compound, case, method, remark, "transition-state level, with the zero of energy at the separated reactants [eV]", surface reaction barrier starting from the adsorbed state [eV]
pristine W(110), "reaction [C6H5N]H* + Hf(MeCp)2Me(OMe) → [C6H5N]Hf(MeCp)2(OMe)* + CH4 (Hf(MeCp)2Me(OMe) = methoxo(methyl)bis(methylcyclopentadienyl)hafnium) at a full inhibitor layer of aniline (bound by aniline → C6H6N* + ½ H2; 2.0 per nm²), 1.48 nm² supercell", r2SCAN+rVV10, not checked against measurements; a spectator ligand has slipped on or left its metal, 0.31, 1.44